First-principles data

Calculations on substitutional arsenic on the selenium site (next to 6 Pb) in Pb$_5$MgSSe$_5$ (P2/m) (on 1 of 10 sublattice sites) with DFT-r2SCAN yield a substitution energy of 1.62 eV.

With DFT-PBEsol, we obtain for a (101) thin film of Au$_3$Zr$_2$Mg (film thickness ca. 12 Å, Miller indices {301} in the underlying tetragonal lattice, Cu substitution at the outermost Au positions) a density of states N(E) averaged over approximately E$_F$ ± 0.2 eV of 0.811 states/eV per atom.

Calculations on the (010) surface of HfNbTi2C4 (Cm) (6.3 Å film) with rev-vdW-DF2 yield an E$_{vac}$ − E$_F$ of 3.79 eV.

With vdW-DF2, we obtain for the (111) surface of Pd6BBi2 (Fm-3m) (14.5 Å film) (remark: doubtful) a density of states N(E) averaged over approximately E$_F$ ± 0.2 eV of 0.516 states/eV per atom.